Computed values

ordered PbS<sub>0.25</sub>Te<sub>0.75</sub> in C2/m was studied in hybrid DFT (HSE06), where its atomic volume equals 32.4 Å^3/atom.
MgSn2O3 in C2/m was studied in DFT-LDA, where its atomic volume equals 16.3 Å^3/atom.
Within r²SCAN+D3(BJ), ordered Hf<sub>0.4</sub>Zr<sub>0.6</sub>Se<sub>2</sub> in C2/m is found to have an atomic volume of 25.4 Å^3/atom.
Within rev-vdW-DF2, AgAuAsPO<sub>4</sub> in Pm is found to have an atomic volume of 15.7 Å^3/atom.